Simulation summary

With HSE06 hybrid DFT, we obtain for BaSnHgO2Cl2 [Cm] a theoretical smallest direct gap of 3.558 eV.
Calculations on orthorhombic ZrGeO4 [Cmmm, #65] ((010)-plane biaxial strain: -2.25%) with revM11 yield a theoretical smallest direct gap of 9.203 eV.
With HSE06 hybrid DFT, we obtain for tetragonal Mg2Cd3S5 [I-4m2, #119] a theoretical smallest direct gap of 2.913 eV.
When SiC (3C, F-43m) at ambient pressure is measured, the smallest direct gap is 6.0 eV (298 K). Calculations on orthorhombic SiC [I2_12_12_1, #24] (at p = 10 GPa) with vdW-DF2 (remark: doubtful: the gap is so narrow that the bands may be crossed or inverted) yield a theoretical smallest direct gap of 0.062 eV.